Computed values

Calculations on hydrogen interstitial near the heterointerface of an amorphous HfO2 film on amorphous In2O3 (site in a-In2O3 at 0.9 Å from interface no. 1, bound to 1 O in the +1 state and to 2 In in the -1 state, Fermi energy at the a-In2O3 valence band edge, vs. H2 molecules) with HISS (remark: one site in one model; its depth differs with its charge; not checked against measurements) yield a formation energy of the defect with charge q = -1 of 4.40 eV. Calculations on Ge on La's site next to Si on La's site in hexagonal La2O3 in P-3m1 (charge +1, spin 1/2, about C1 symmetry, nucleus: Ge with 3 O at 1.80 to 1.87 Å, part of the defect and with the most spin) with PBEsol on HSE06 geometries (remark: this charge is never the stable one; the isotropic part lacks core polarization) yield an isotropic component of the germanium-73 hyperfine tensor of -567 MHz and a uniaxial part (A∥ − A_iso)/2 of the Ge-73 hyperfine tensor of -16.0 MHz. With PBEsol ΔSCF on r2SCAN+rVV10 geometries, we obtain for an F atom (bonded to 2 Cu of the surface; F-surface Cu 2.01 Å) of reacted SF6 (split into F3S (with no bond to the surface) and 3 × F (on Cu)) on clean Cu(100) (0.99 nm⁻² coverage) (remark: its lab check passed, but had no case like this; other products may be lower) a F 1s core-level binding energy relative to EF (calibrated against one experimental peak) of 683.10 eV. Calculations on the reaction SiH2Cl2(g) → SiH2Cl* + Cl* (dissociative adsorption; SiH2Cl goes to the P atom and Cl to the Ge atom) at the two atoms of one dimer (bare Ge and bare P) on otherwise H-passivated Ge(001)-2×1 surface (2.56 nm² supercell) with transition-state theory on RPBE//r2SCAN+rVV10 (remark: r2SCAN+rVV10 missed its lab check on barriers) yield a log10 of the rate in s⁻¹ per unoccupied site for gas-phase reactant at 1 Torr crossing the barrier at 300 °C of -7.4, a log10 of the rate in s⁻¹ per unoccupied site for gas-phase reactant at 1 Torr crossing the barrier at 400 °C of -6.1 and a log10 of the rate in s⁻¹ per unoccupied site for gas-phase reactant at 1 Torr crossing the barrier at 500 °C of -5.1. With r2SCAN+rVV10, we obtain for a polar o-phase (Pca21) Hf0.5Zr0.5O2 (111) film with 6 layers of metal ions and vacuum on both sides (polar axis c, Hf and Zr in alternate planes, with 1 × (OH⁻ added on the positive face and H⁺ added on the negative face), doped with 1 La for Hf and 1 interstitial H per 45 Å² cell, dopants in the middle layers) (remark: not checked against measurements) a ⟨ECoN⟩ of La of 7.1, a mean La bond distance of 2.395 Å, an average net Bader charge per La atom of 2.16 e, a shortest La–H distance of 3.86 Å and an average change in host bond vectors far from the dopant sites of 0.02 Å. With DFT-HSE06, we obtain for a substitutional palladium impurity at the silicon site (Pd_Si) in Si2CN4 in Aea2 (remark: less sure for a partly filled d or f shell; the host's gap may be too narrow) a (1+/0) donor level above the valence band of 0.36 eV, a (1+/0) donor level below the conduction band of 5.42 eV, a (0/1−) acceptor level above the valence band of 1.54 eV, a (0/1−) acceptor level below the conduction band of 4.24 eV, a (1−/2−) double acceptor level above the valence band of 3.02 eV and a (1−/2−) double acceptor level below the conduction band of 2.76 eV. With DFT-PBEsol, we obtain for the band of the wag of NH2 bonded to Si (2 modes per cell) at the reacting site after the step N-H* + HfCl4 → N-HfCl3* + HCl on Si(100)-(2×1), with one NH2 and one H on each dimer, and every NH2 on the same side of the row (1.2 nm² cell) (remark: not checked against measurements; the product may have lower forms; rough, from few k-points) an IR intensity per cell summed over both in-plane directions of 180 km/mol. Calculations on an In atom (bonded to 4 O and 1 H; to 5 O without the defect; 1.94 Å from the defect) at interstitial H (charge -1; as H on metal; nearest metals In at 1.9 Å, In at 1.9 Å, Ga at 2.3 Å, In at 3.2 Å and Ga at 3.3 Å) in amorphous In-Ga oxide (In:Ga = 2:1) with HSE06 on r2SCAN geometries (remark: such values missed their lab check, which had only other elements; a learned potential made the glass; usually not the lowest form at this charge) yield a ¹¹⁵In C_Q of 301 MHz. With ωB97M-V/SMD//B3LYP-D4, we obtain for the aqueous oxidation of the Si-P bond of SiH2(OH)-PH2 (a cluster model of phosphorus-doped silicon) by H2O2 with HCl (3 further explicit waters, etchant at 1 mol/L, its parts already together, a second alternative to the lowest path found, multistep oxidation) (remark: this method missed its lab check; probably too high, as this functional overestimates saddles with a long O-O bond) an activation free energy at 25 °C (largest rise from the reactants or any earlier minimum) of 104.3 kJ/mol. With ωB97M-V//r2SCAN+rVV10, we obtain for the ligand transfer F* + HBr → Br* + HF, which hands Br to a top Zr atom (originally bonded to 6 F) on β-ZrF4(100) (1.54 nm² cell) (remark: r2SCAN+rVV10 missed its lab check on barriers; a barrierless path may exist) an intrinsic activation energy (relative to the adsorbed reactant) of 0.69 eV, a transition state energy with respect to the separated reactants of 0.12 eV and an activation energy of the reverse reaction, measured from the adsorbed products of 0.31 eV. Calculations on the Nb-Al compound NbAl3 in I4/mmm (D0₂₂, (010)[100] shear, other stress components relaxed) with DFT-r2SCAN yield a relative volume change at 21% shear strain of 4.6 %, a relative volume change at 24.5% shear strain of 6.0 %, a relative volume change at 26.3% shear strain of 6.7 %, a relative volume change at 28% shear strain of 7.5 %, a relative volume change at 29.8% shear strain of 8.3 % and a relative volume change at 31.5% shear strain of 9.1 %. With DD-PBE0 on HSE06 geometries, we obtain for an aluminum–chlorine defect pair (Al_Zr–Cl_O) in monoclinic ZrO2 (charge +1, spin 1/2, on the O site with 3 Zr at a mean 2.09 Å, about C1 symmetry, nucleus: O with 4 Zr at 2.14 to 2.41 Å, 2.51 Å from the atom with the most spin) (remark: this charge is never the stable one) an a_iso(¹⁷O) of -6.47 MHz, a ¹⁷O dipolar hyperfine coupling T (A∥ = a_iso + 2T) of -5.15 MHz, a ¹⁷O quadrupole coupling constant of -1.00 MHz and a spin density integrated over the atom's Voronoi cell of 0.027 electrons. With CCSD(T)//ωB97X-D3(BJ), we obtain for the gas-phase ion-pair formation e⁻ + InMe(Me-amd) → In(Me-amd)⁺ + CH3⁻ + e⁻ (Me-amd: N,N'-dimethylacetamidinato) (remark: not checked against measurements) a thermochemical onset at 0 K of 7.89 eV. With PBEsol ΔSCF on r2SCAN+rVV10 geometries, we obtain for a surface Hf atom (bonded to 5 O, and to N of the adsorbate; 0.8 Å below the adsorbate-free surface's top heavy atom) beside intact adsorbed NH3 on bare m-HfO2(001) surface (0.95 nm⁻² coverage) (remark: its lab check passed, but had no case like this; the surface is metastable, as it has a lower form; its calibration, in a metal, may not carry over; less sure for a transition metal in a compound) a BE(Hf 4f7/2) relative to E_vac of the surface prior to adsorption (single-line experimental calibration) of 21.78 eV. With TASK on r2SCAN+rVV10 geometries, we obtain for 2H-WSe2 (P63/mmc) with 6.25% of the Se atoms replaced by Cl (2.0×10²¹ cm⁻³) (periodically doped bulk layered solid, neutral dopants, cell held at the pristine r2SCAN+rVV10 size and shape, no spin-orbit interaction) (remark: the same calculation in HSE06 missed its lab check) a calculated shift in band-gap energy when the undoped host is given as many electrons, balanced by a uniform positive background charge of -0.019 eV. With harmonic transition-state theory on rev-vdW-DF2, we obtain for MoF6* → MoF5* + F* on I-precovered, Si-terminated tetragonal MoSi2(112) (4.8 I/nm²) (supercell area of 1.24 nm²) (remark: this method missed its lab check on clean surfaces' barriers; the surface itself rearranges; the layer rearranges into a higher form than its reference, and a lower one may exist; any barrier to entering the layer is left out; may be too fast, as any rise to the separated fragments isn't counted) a log10(reaction probability per collision from the gas) at 300 °C, site blocking by the layer ignored of 0.0. With LC-ωPBE-D3(BJ)/SMD//B3LYP-D4, we obtain for OH⁻-induced splitting of GaCl2(H2O)-OGa(OH)2(H2O) (Ga2O3 model cluster) at its Ga–O bond under aqueous conditions (reactants plus 3 explicit H2O, etchant conc. 1 M, hydrolysis route) (remark: this method missed its lab check; the metal has fewer neighbors than in many solids, so may react far more easily than its film; the metal may hold too few waters; ωB97M-V's barriers on metals are below measured ones; forms with a further bridge, which can be much lower, were left out) an activation free energy at 25 °C (largest rise from the reactants or any earlier minimum) of 32.1 kJ/mol and a log10(k_Eyring/s⁻¹) per bond at 25 °C with 1 mol/L etchant of 7.2. Calculations on P occupying a lattice site of Si with additional H near the interface between a film of HfSiO4 and its Si(001) substrate (d = 3.2 Å into Si, interface 1: upper Si(001)/HfSiO4) with TASK (remark: one site in one model; one charge is only metastable; its depth differs with its charge; the same calculation in HSE06 missed its lab check) yield an energy of the +1/0 charge transition level above the valence-band maximum of silicon of -0.47 eV. Calculations on interstitial Ag in rhombohedral LaAlO3 in R-3c with DFT-HSE06 (remark: a further charge may be stable; a lower state may be missing; the guest may have taken a host atom's site; this method missed its lab check) yield a lowest stable charge state of -1 e. Calculations on diffusion of the pair of substitutional S and a vacancy on Co sites along the Σ11 (113)[1-10] symmetric tilt grain boundary in fluorite CoSi2 with DFT-PBEsol (remark: not checked against measurements; a lower path may exist) yield a migration energy along [1-10] of 4.15 eV. With HSE06 on r2SCAN geometries, we obtain for a Zn atom (bonded to 4 O; 2.80 Å from the defect) at an O vacancy holding two H (charge 0; as two H on metals; the missing O was bonded to 1 In and 2 Zn; nearest metals Zn at 1.9 Å, In at 2.1 Å, Zn at 2.1 Å, Zn at 2.8 Å and Zn at 3.0 Å) in amorphous multicomponent oxide with In, Ga and Zn cations in a mole ratio of 5:1:6 (remark: such values missed their lab check; a learned potential made the glass; includes a lasting rearrangement of the glass) a C_Q(⁶⁷Zn) of 26.9 MHz. With r2SCAN+rVV10, we obtain for one N atom on free-standing graphene with a divacancy rebuilt as three pentagons and three heptagons (permeation TS) (remark: bonds of the sheet break open) a total magnetization of 0.00 μB. Calculations on the aqueous cleavage of the Sn-O bond of Sn(CH3)(OH)2-OSn(OH)2CH3 (a cluster model of a tin-oxo resist) by water (hydrolysis pathway, in pure water, 3 extra water molecules treated explicitly) with r2SCAN-D4/SMD//B3LYP-D4 (remark: this method missed its lab check; the metal has fewer neighbors than in many solids, so may react far more easily than its film; the metal may hold too few waters; ωB97M-V's barriers on metals are below measured ones; forms with a further bridge, which can be much lower, were left out) yield an activation free energy at 25 °C (largest rise from the reactants or any earlier minimum) of 17.3 kJ/mol and a log10(k_Eyring/s⁻¹) per bond at 25 °C in pure water of 9.8. Calculations on SiH(SiH3)(OH)-SiH3 + HF2⁻ + NH4⁺ (aqueous Si–Si cleavage, Si cluster model) (associative route in 1 M pre-associated etchant with 3 extra explicit solvent waters) with ωB97M-V/SMD//B3LYP-D4 (remark: this method missed its lab check; the change with temperature is unreliable) yield an activation free energy at 80 °C (largest rise from the reactants or any earlier minimum) of 85.5 kJ/mol and a log10(k_Eyring/s⁻¹) per bond at 80 °C with 1 mol/L pre-associated etchant of 0.2.